formula & space group & system & method & energy relative to the unstrained cell [meV/atom] & mean in-plane stress, positive in tension [GPa] \\
\hline
tetragonal CoNi & P4/mmm, No. 123 & +1.5% equibiaxial strain in (001), other strain components zero & EAM (force field) & 6.353 & 5.951 \\
trigonal Ta$_6$CN$_2$ & P312, No. 149 & biaxially strained by +0.8% in the (10-10) plane & PET-OMAD-S (machine-learned potential) & 2.560 & 3.702 \\